When the (110) surface of ZrTiFe2 (space group P4/mmm) (10.7 Å film) is calculated with PET-OMat-S (machine-learned potential), the surface energy γ is 1.98 J/m².
When the (100) face of tetragonal Sc$_2$CuGa$_2$ intermetallic (space group P4/mbm, #127) (6.4 Å film) is calculated with LDA (remark: doubtful: it includes the strain energy of another functional's geometry), the surface energy γ is 1.91 J/m².